First-principles data

crystal	case	method	remark	⁷¹Ga quadrupolar coupling constant C_Q [MHz]	ηQ
amorphous gallium-zinc oxide (1:1 Ga:Zn)	Ga atom (with a share of the trapped electrons; neighbours O at 1.87, 1.93 and 2.02 Å; nearest metal Zn at 2.50 Å; 1.72 Å from the defect) at an O vacancy holding one H (charge -1; as H on metal; the missing O was bonded to 2 Ga and 1 Zn; nearest metals Zn at 1.7 Å, Ga at 1.7 Å, Ga at 2.1 Å, Zn at 3.4 Å and Ga at 3.5 Å)	LAK on r²SCAN geometries	such values missed their lab check; a learned potential made the glass; metals trap two of the electrons	-36.3	0.54